Simulation summary

compound; symmetry; system; theory; result
AlGa5P6; #8; under biaxial strain of -1% in the (100) plane; PET-OMAD-S (machine-learned potential); "energy relative to the unstrained cell 2.229 meV/atom; mean in-plane stress, positive in tension -1.805 GPa"
Sr2CuO3; #71; uniaxially strained by +0.75% along [010]; SevenNet-0 (machine-learned potential); "energy relative to the unstrained cell 0.347 meV/atom; uniaxial stress, positive in tension 0.991 GPa"
Pt2Ni2SiGe3; Pm; +2.25% shear strain between [001] and [010]; MACE-MPA-0 (machine-learned potential); "energy relative to the unstrained cell 1.056 meV/atom; shear stress 1.003 GPa"
In2GaAlO6; #187; ε_biax = +3.6% in the (0001) plane, all other strains zero; PBE+D3(BJ); "energy relative to the unstrained cell 34.33 meV/atom; mean in-plane stress, positive in tension 11.93 GPa"